First-principles data

Within ωB97M-V//PBE0-D3(BJ), the gas-phase reaction AlH2Cl → AlH2 + Cl (remark: not checked against measurements) is found to have an enthalpy of reaction at 298 K of 510.0 kJ mol⁻¹.
Within r²SCAN-D4//ωB97X-D3(BJ), the vapor-phase conversion of TaCl5 and AlH3 into TaHCl4 and AlH2Cl by exchange of ligands (remark: not checked against measurements) is found to have a ΔH_rxn at 298 K of -39.0 kJ mol⁻¹.